Computed values

With r2SCAN meta-GGA, we obtain for a Zn atom (bonded to 4 O at 1.91 to 2.10 Å) in amorphous Ga-Zn oxide (Ga:Zn = 1:2) (defect-free, quenched sample 6) (remark: such values missed their lab check; a learned potential made the glass) a quadrupole coupling C_Q of ⁶⁷Zn of 18.4 MHz and a field-gradient asymmetry η of 0.82.
Calculations on a Zn atom (bonded to 4 O; 3.43 Å from the defect) at an O vacancy (charge 0; the missing O was bonded to 3 Ga; nearest metals Ga at 1.6 Å, Ga at 1.7 Å, Zn at 3.4 Å, Zn at 3.4 Å and Ga at 3.5 Å) in gallium zinc oxide (amorphous, 2 Ga per 1 Zn) with r2SCAN meta-GGA (remark: such values missed their lab check; a learned potential made the glass; includes a lasting rearrangement of the glass) yield a quadrupole coupling C_Q of ⁶⁷Zn of -14.8 MHz and a field-gradient asymmetry η of 0.28.
Calculations on a Zn atom (bonded to 5 O; 2.70 Å from the defect) at interstitial H (charge -1; as a hydroxyl; nearest metals Zn at 2.6 Å, Zn at 2.6 Å, Zn at 2.6 Å, Ga at 2.7 Å and Zn at 2.7 Å) in amorphous In-Ga-Zn-O (In:Ga:Zn = 1:3:6) with LAK on r2SCAN geometries (remark: such values missed their lab check; a learned potential made the glass; metals trap two of the electrons, and in HSE06 such forms are almost never as stable as charge +1; includes a lasting rearrangement of the glass) yield a quadrupole coupling C_Q of ⁶⁷Zn of -14.5 MHz.
With HSE06 on r2SCAN geometries, we obtain for a Zn atom (bonded to 4 O; 3.49 Å from the defect) at an O vacancy holding two H (charge 0; as two H on metals; the missing O was bonded to 3 In and 1 Zn; nearest metals In at 1.7 Å, Zn at 2.3 Å, In at 2.4 Å, In at 2.7 Å and In at 3.6 Å) in indium zinc oxide (amorphous, 1 In per 3 Zn) (remark: such values missed their lab check; a learned potential made the glass) a quadrupole coupling C_Q of ⁶⁷Zn of 26.0 MHz.
Calculations on a Zn atom (bonded to 5 O; 3.96 Å from the defect) at an O vacancy (charge 0; the missing O was bonded to 4 Zn; nearest metals Zn at 1.7 Å, Zn at 1.7 Å, Zn at 1.8 Å, Zn at 2.4 Å and Zn at 3.2 Å) in indium zinc oxide (amorphous, 1 In per 5 Zn) with r2SCAN meta-GGA (remark: such values missed their lab check; a learned potential made the glass; the sign means little, as η is near 1) yield a quadrupole coupling C_Q of ⁶⁷Zn of 21.5 MHz and a field-gradient asymmetry η of 0.93.
With HSE06 on r2SCAN geometries, we obtain for a Zn atom (bonded to 4 O; 3.25 Å from the defect) at an O vacancy (charge 0; the missing O was bonded to 4 Zn; nearest metals Zn at 1.5 Å, Zn at 1.8 Å, Zn at 1.9 Å, Zn at 2.5 Å and Zn at 3.3 Å) in gallium zinc oxide (amorphous, 1 Ga per 5 Zn) (remark: such values missed their lab check; a learned potential made the glass) a quadrupole coupling C_Q of ⁶⁷Zn of 28.6 MHz.
With HSE06 on r2SCAN geometries, we obtain for a Zn atom (bonded to 4 O; 3.56 Å from the defect) at interstitial H (charge -1; as a hydroxyl; nearest metals Zn at 2.5 Å, Zn at 2.6 Å, In at 2.8 Å, Ga at 3.0 Å and In at 3.2 Å) in amorphous In-Ga-Zn-O (In:Ga:Zn = 2:1:3) (remark: such values missed their lab check; a learned potential made the glass; it may ionize in a larger cell; metals trap two of the electrons, and in HSE06 such forms are almost never as stable as charge +1; includes a lasting rearrangement of the glass; the sign means little, as η is near 1) a quadrupole coupling C_Q of ⁶⁷Zn of -12.2 MHz.
Calculations on a Zn atom (bonded to 4 O at 1.91 to 2.01 Å) (the higher in coupling of 2 such) in amorphous In-Ga-Zn-O (In:Ga:Zn = 5:1:6) (defect-free, melt-quenched sample 7) with r2SCAN meta-GGA (remark: such values missed their lab check; a learned potential made the glass) yield a quadrupole coupling C_Q of ⁶⁷Zn of 21.0 MHz and a field-gradient asymmetry η of 0.66.
Calculations on a Zn atom (bonded to 4 O; 3.46 Å from the defect) at interstitial H (charge +1; as a hydroxyl; nearest metals In at 2.5 Å, In at 2.6 Å, In at 2.8 Å, In at 2.9 Å and Ga at 3.1 Å) in amorphous In-Ga-Zn-O (In:Ga:Zn = 2:3:1) with r2SCAN meta-GGA (remark: such values missed their lab check; a learned potential made the glass) yield a quadrupole coupling C_Q of ⁶⁷Zn of -32.9 MHz and a field-gradient asymmetry η of 0.42.
Calculations on a Zn atom (bonded to 5 O; 2.44 Å from the defect) at interstitial H (charge +1; as a hydroxyl; nearest metals Zn at 2.4 Å, Zn at 2.5 Å, Zn at 2.5 Å, In at 2.8 Å and Zn at 2.9 Å) in indium zinc oxide (amorphous, 2 In per 1 Zn) with LAK on r2SCAN geometries (remark: such values missed their lab check; a learned potential made the glass) yield a quadrupole coupling C_Q of ⁶⁷Zn of 19.3 MHz.
With LAK on r2SCAN geometries, we obtain for a Zn atom (bonded to 5 O; to 4 O without the defect; 3.28 Å from the defect) at interstitial H (charge -1; as H on metal; nearest metals Ga at 1.5 Å, Ga at 2.4 Å, Ga at 2.6 Å, Ga at 3.0 Å and Ga at 3.1 Å) in gallium zinc oxide (amorphous, 5 Ga per 1 Zn) (remark: such values missed their lab check; a learned potential made the glass; usually not the lowest form at this charge) a quadrupole coupling C_Q of ⁶⁷Zn of 13.6 MHz.
With r2SCAN meta-GGA, we obtain for a Zn atom (bonded to 5 O; 2.78 Å from the defect) at interstitial H (charge +1; as a hydroxyl; nearest metals In at 2.4 Å, In at 2.6 Å, Zn at 2.8 Å, In at 2.8 Å and In at 2.8 Å) in indium zinc oxide (amorphous, 5 In per 1 Zn) (remark: such values missed their lab check; a learned potential made the glass; the sign means little, as η is near 1) a quadrupole coupling C_Q of ⁶⁷Zn of 25.7 MHz and a field-gradient asymmetry η of 0.94.
Calculations on a Zn atom (with a share of the trapped electrons; neighbours O at 1.96, 2.01 and 2.13 Å; nearest metal Zn at 2.41 Å; 2.05 Å from the defect) at an O vacancy with one H 2.2 Å away (charge -1; as H on metal; the missing O was bonded to 1 Ga and 3 Zn; the metals nearest to the vacant site are Zn at 1.5 Å, Zn at 1.9 Å, Zn at 2.1 Å, Ga at 2.3 Å and Ga at 3.4 Å) in amorphous Ga-Zn oxide (Ga:Zn = 1:1) with LAK on r2SCAN geometries (remark: such values missed their lab check; a learned potential made the glass; the structure isn't a minimum in HSE06; metals trap two of the electrons) yield a quadrupole coupling C_Q of ⁶⁷Zn of -18.8 MHz and a field-gradient asymmetry η of 0.70.
Calculations on a Zn atom (neighbours O at 1.98, 2.02, 2.06 and 2.19 Å; H at 1.85 Å; nearest metal Ga at 2.87 Å; 1.75 Å from the defect) at an O vacancy holding two H (charge 0; as two H on metals; the missing O was bonded to 1 In, 2 Ga and 1 Zn; nearest metals Ga at 1.7 Å, Zn at 1.8 Å, In at 2.2 Å, Ga at 3.1 Å and In at 3.7 Å) in amorphous In-Ga-Zn-O (In:Ga:Zn = 2:1:1) with r2SCAN meta-GGA (remark: such values missed their lab check; a learned potential made the glass) yield a quadrupole coupling C_Q of ⁶⁷Zn of 20.3 MHz and a field-gradient asymmetry η of 0.66.
With r2SCAN meta-GGA, we obtain for a Zn atom (bonded to 4 O at 1.91 to 1.98 Å) in amorphous In-Ga-Zn oxide (In:Ga:Zn = 1:4:1) (defect-free, quenched sample 7) (remark: such values missed their lab check; a learned potential made the glass) a quadrupole coupling C_Q of ⁶⁷Zn of 17.0 MHz and a field-gradient asymmetry η of 0.47.
Calculations on a Zn atom (bonded to 4 O; to 5 O without the defect; 3.19 Å from the defect) at an O vacancy holding one H (charge +1; as H on metal; the missing O was bonded to 1 In and 2 Ga; nearest metals Ga at 1.6 Å, Ga at 2.8 Å, In at 2.8 Å, In at 2.9 Å and Zn at 3.2 Å) in amorphous In-Ga-Zn oxide (In:Ga:Zn = 1:2:1) with r2SCAN meta-GGA (remark: such values missed their lab check; a learned potential made the glass) yield a quadrupole coupling C_Q of ⁶⁷Zn of 17.8 MHz and a field-gradient asymmetry η of 0.71.